First-principles data

LAK on r²SCAN geometries predicts that a Zn atom (bonded to 4 O; 2.76 Å from the defect) at an O vacancy (charge +2; the missing O was bonded to 2 In and 2 Zn; nearest metals Zn at 2.3 Å, In at 2.3 Å, In at 2.3 Å, Zn at 2.8 Å and Zn at 3.2 Å) in a-In–Ga–Zn–O with cation ratio In:Ga:Zn = 1:1:2 (remark: such values missed their lab check; a learned potential made the glass) has a ⁶⁷Zn NQCC (C_Q) of 35.0 MHz.
r²SCAN+rVV10 predicts that F₂ adsorbed on monolayer WS₂ (freestanding) (not dissociated, surface concentration 0.72E14 cm-2) (remark: at best metastable, as a reacted form is lower in r2SCAN+rVV10) has a Bader charge on the adsorbate (net, positive for electron loss) of -0.02 e and a vacuum level shift ΔE_vac due to adsorption of 0.00 eV.